Simulation summary

the study of a defect (r2SCAN+rVV10, against HSE06's band edges) gives N in an interstitial position in β-gallium(II) sulfide a defect's formation energy in mid-gap, under the growth that favours it of 2.38 eV and an interstitial's formation energy in mid-gap, from its element of 1.35 eV.

the study of a defect (r2SCAN+rVV10, against HSE06's band edges, with one trapped carrier's self-interaction removed) gives a Na-on-Cd substitution in trigonal Cd5Se4S [P3m1, no. 156] a defect's formation energy in mid-gap, under the growth that favours it of 0.65 eV.